First-principles data

Mg3La4Ag (P4/mmm, tetragonal), Pd on the Ag site (Pd_{Ag}), substituted fraction x = 1/4 by r2SCAN → a-axis length 3.937 Å, length of lattice vector c 15.60 Å, avg. dopant–NN distance (8 neighbors) 3.227 Å, volume change per atom -0.826 %
Zr3S5Se (P1, triclinic), Te on the Se site (Te_{Se}), substituted fraction x = 1/4 by r2SCAN+D3(BJ) → a-axis length 3.700 Å, lattice parameter b 5.980 Å, length of lattice vector c 9.778 Å, avg. dopant–NN distance (3 neighbors) 2.887 Å, volume change per atom 1.455 %